Calculated properties

We ran DFT-PBEsol on orthorhombic AuAlSSe (space group Pmn2₁, no. 31) and found that its length of lattice vector a is 3.707 angstrom, its unit cell dimension b is 10.60 angstrom, its lattice parameter c is 3.890 angstrom, its density ρ is 7.280 g/cm^3 and its mean nearest-neighbour distance is 2.463 angstrom.
We ran rev-vdW-DF2 on monoclinic GST225 (space group Cm, no. 8) (+2% isotropic strain within the (001) plane) (remark: doubtful) and found that its strain energy per atom is 6.600 meV atom⁻¹.
We ran DFT-PBEsol on a sheet of MoSe2 (+2% uniaxial strain in its plane, at right angles to a shortest lattice vector, other dimensions held) and found that its E_vac − E_CBM is 3.94 eV.
We ran DFT-r2SCAN on Hf2CN (space group P-3m1) and found that its lowest optical-branch frequency at the BZ center (negative for an imaginary mode) is 135.1 1/cm.
When rhombohedral Hf₂CSi (space group R3̄m, no. 166) (+1% isotropic strain within the (0001) plane) is calculated with DFT-PBE, the strain energy per atom is 2.402 meV atom⁻¹ and the average in-plane stress (tensile positive) is 2.402 GPa.
When Cs2KAsI6 (space group Fm-3m) is calculated with DFT-PBE (remark: doubtful), the orientationally averaged effective hole mass (harmonic average) is 1.261 m₀.
When litharge-type tin(II) oxide (-1% isotropic strain within the (001) plane) is calculated with DFT (LDA) (remark: without LO-TO splitting), the highest phonon wavenumber at q = 0 (without LO–TO splitting) is 490 1/cm.
When tetragonal Co₁₅In₄Ge (space group P4/mmm, no. 123) is calculated with DFT-PBE, the mean atomic volume is 12.8 Å^3/atom.
We ran rSCAN on tetragonal LaYGa₂O₆ (space group P4/mmm, no. 123) (under 6 GPa pressure) and found that its orientationally averaged effective hole mass (harmonic average) is 0.904 m₀.
When orthorhombic ZnHgSTe (space group Pmm2, no. 25) (shear strain of +3% between the [100] and [001] directions) is calculated with DFT (LDA), the lowest optical-branch frequency at the BZ center (negative for an imaginary mode) is 34.70 1/cm.
When tetragonal lead zirconate titanate 50/50 (space group I4/m, no. 87) is calculated with DFT-r2SCAN (remark: doubtful), the electron effective mass is 0.84 m₀.
When tetragonal Th₃Al₂ (space group P4/mbm, no. 127) (+1.5% isotropic strain within the (001) plane) is calculated with PET-MAD-S 1.6 (machine-learned potential), the mean atomic volume is 27.6 Å^3/atom.